{"compound": "Bi2Sb2SeTeS4", "system": "two-dimensional (2D) nanosheet", "method": "r²SCAN+D3(BJ)", "remark": "doubtful: it includes the strain energy of another functional's geometry", "alloy formation energy referenced to the corresponding Bi2Sb2SeTe5 and Bi2Sb2SeS5 sheets [meV per atom]": -8.922}